First-principles data

indium(II) sulfide (Pnnm), (010)-oriented surface, 21.4 Å thick film | PBEsol+D3 | work function: 4.49 eV
Pd2GeSi (P21/m) | PET-OMAD-S (machine-learned potential) | formation energy: -0.57 eV/atom
La3Mg, (111) surface slab, around 9 angstroms thick, outermost lanthanum swapped out for platinum | LDA | density of states within about 0.2 eV of the Fermi level: 0.662 states/eV per atom
CrNbS4 (Cm), two-dimensional (2D) nanosheet, 1 monolayer | PBE+D3(BJ) | formation energy: -0.85 eV/atom